{"formula": "LaN3W", "sg": "Pnma, orthorhombic", "xc": "DFT (r2SCAN)", "magnetization M [Bohr magnetons per atom]": 0.0}
{"formula": "As2CsTc2", "sg": "I4/mmm, tetragonal", "xc": "DFT (r2SCAN)", "density [g/cc]": 6.61, "crystal binding energy relative to isolated atoms [eV atom⁻¹]": 4.16, "DOS at the Fermi level [per eV per atom]": 0.49}
{"formula": "F6PbSi", "sg": "R-3m, rhombohedral", "xc": "hybrid DFT (HSE06)", "computed E_gap [eV]": 7.7}
{"formula": "Be4MnP", "sg": "F-43m, cubic", "xc": "DFT (r2SCAN)", "density [g/cc]": 4.05, "energy relative to competing phases [meV/atom]": 294, "crystal binding energy relative to isolated atoms [eV atom⁻¹]": 3.60, "DOS at the Fermi level [per eV per atom]": 0.19}
{"formula": "Gd3GaO6", "sg": "Cmc21", "xc": "DFT-PBE", "density [g/cc]": 7.48, "energy relative to competing phases [meV/atom]": -4, "crystal binding energy relative to isolated atoms [eV atom⁻¹]": 6.32}
{"formula": "Na2CoP2O7", "sg": "P-1", "xc": "DFT (r2SCAN)", "maximum atomic magnetic moment μ_max [Bohr magnetons]": 2.62, "μ_0M_s [T]": 0.00, "min(E_non-FM) − EFM [meV per magnetic atom]": -1}
{"formula": "C5Ca4Ni3", "sg": "C2/m, monoclinic", "xc": "DFT (r2SCAN)", "density [g/cc]": 3.54, "crystal binding energy relative to isolated atoms [eV atom⁻¹]": 5.29, "DOS at the Fermi level [per eV per atom]": 0.20}
{"formula": "FeHfSi", "sg": "Pnma, orthorhombic", "xc": "DFT-PBE", "formation energy per atom [eV atom⁻¹]": -0.8}
{"formula": "I4K2Mg", "sg": "Cmmm, orthorhombic", "xc": "r²SCAN+rVV10", "magnetization M [Bohr magnetons per atom]": 0.0}
{"formula": "Be2GaPTe2", "sg": "Imm2, orthorhombic", "case": "no spin", "xc": "DFT (r2SCAN)", "shear elastic modulus [GPa]": 46, "E [GPa]": 112}
{"formula": "Au3Li2Mn4", "sg": "C2, monoclinic", "xc": "DFT (r2SCAN)", "formation energy per atom [eV atom⁻¹]": -0.4}
{"formula": "AsFeLi", "sg": "I-4m2, tetragonal", "xc": "DFT (r2SCAN)", "density [g/cc]": 4.61, "energy relative to competing phases [meV/atom]": 203, "crystal binding energy relative to isolated atoms [eV atom⁻¹]": 3.33}